We ran GGA-PBEsol on a neutral vacant Pt site (Va_Pt) (4-fold site) in Pt2BaAs2 (I4/mmm, tetragonal) (30 atoms per supercell, pure elements as reference) and found that its defect formation energy is 0.2 eV.
When a neutral vacant Bi site (Va_Bi) (6-fold site) in Bi2Rh3S2 (R-3m, rhombohedral) (28 atoms per supercell, pure elements as reference) is calculated with WC (remark: doubtful: it includes the strain energy of another functional's geometry), the defect formation energy is 2.4 eV.
When Cu2NiSi (Fmmm, orthorhombic) is calculated with r²SCAN, the volume is 11 Å³/atom.
When a (110) thin film of Zn2HfSc (film thickness ~9 Å) is calculated with r²SCAN, the calculated band gap is 0.0 eV.
When Te substituting for S (next to 2 Al) in AcAlS3 (C2/m) (1 in 18) is calculated with r2SCAN+rVV10, the substitution energy is 2.2 eV.
We ran r2SCAN+rVV10 on Al replacing Ni (Al_Ni) in Ni2PTe2 (P63/mmc, hexagonal) (substituted fraction x = 1/12) (remark: doubtful) and found that its substitution energy is -0.2 eV.
We ran HSE on In6NPSb4 (Pmm2) and found that its density of states within about 0.4 eV of the Fermi level is 0.061 states/eV per atom.
We ran r²SCAN on Mn replacing Si (Mn_Si) (10-fold site) in pentatantalum trisilicide (Fmmm, orthorhombic) (substituted fraction x = 1/12) and found that its density of states within about 0.4 eV of the Fermi level is 0.325 states/eV per atom, its spin polarisation near the Fermi level is -6.93 %, its net spin moment of the cell is 3.815 μB and its largest spin moment on one atom is 3.489 μB.
When a two-dimensional (2D) nanosheet of Zr2Hf3S9Te is calculated with r²SCAN, the electron affinity is 5.0 eV.
When Pb replacing In (Pb_In) in HInO2 (P213, cubic) (substituted fraction x = 1/8) is calculated with r2SCAN+rVV10, the net spin moment of the cell is 0.946 μB and the largest spin moment on one atom is 0.183 μB.
We ran r²SCAN on a (10-10) thin film of ZnMo2 (t_film ≈ 12 Å, surface ∥ parent {211}_cubic) and found that its work function is 3.9 eV.
We ran r²SCAN on the (100) facet of Ti3ZrN4 (I4/mmm, tetragonal) (6.5 Å thick layer) and found that its surface energy is 1.4 J/m2.